Q: What does DFT-r2SCAN give for Ta5Fe (P4/mmm)?
A: The mean density of states in a window of roughly ±0.2 eV centred on EF is 0.848 states/eV per atom, the spin polarization around the Fermi energy is 4.73 % and the maximum local spin moment is 1.719 μB.

Q: What does DFT-PBEsol give for RbKSc₂S₄ (P6̄m2) (remark: without LO-TO splitting)?
A: The highest phonon wavenumber at q = 0 (without LO–TO splitting) is 365 1/cm.

Task: estimate the DFT-PBEsol result for KNaLi2Be4SbP3 (Cm) (remark: doubtful).
Answer: ⟨ε∞⟩ 8.539 and directionally averaged long-wavelength refractive index 2.922

Task: estimate the HSE03 result for Si₇C (Pmm2).
Answer: calculated Eg 0.00 eV

Task: estimate the DFT-PBEsol result for Al₅P₃Sb₂ (I4̄m2) (remark: doubtful).
Answer: total (electronic + ionic) dielectric constant 12.2

Q: What does HSE06+BSE give for Ag₂CdGeCl₆ (R3) (at the lattice parameters of Ag₂PbGeCl₆)?
A: The exciton binding energy (lowest direct state) is 0.715 eV, the first bright exciton energy EX is 3.013 eV and the index of refraction at 589 nm (excitons included) is 2.161.

Task: estimate the PBEsol+U+SOC result for Cs₂PuCl₆ (P3̄m1).
Answer: maximum local spin moment 3.962 μB and largest absolute orbital contribution to an atom's magnetic moment 2.795 μB

Q: What does DFT-r2SCAN give for Mo₂Ru₂CoIrSi₆ (Fmm2)?
A: The enthalpy of formation is -0.32 eV per atom.

Task: estimate the HSE06+D3(BJ) result for NbIO₄F₂ (P1) (remark: doubtful: the cell and its end members may not have kept one structure).
Answer: excess enthalpy over a mechanical mixture of Cc IO₂F and Cc NbO₂F -6.739 meV atom⁻¹

Q: What does BEEF-vdW give for Hf₃ZrCN₃ (P4/mmm)?
A: The atomic volume is 12.1 Å^3/atom.

Task: estimate the DFT-PBEsol result for InAl3Sb2As2 (Amm2).
Answer: enthalpy of formation -0.20 eV per atom

Q: What does DFT-PBEsol give for VRh₂Cu (Ama2)?
A: The enthalpy of formation is -0.25 eV per atom.